## ZrTiSe2Te2, P substituting for Te (site 4 of 4) in a sheet, 1 in 12
HSE06 results
work function: 5.41 eV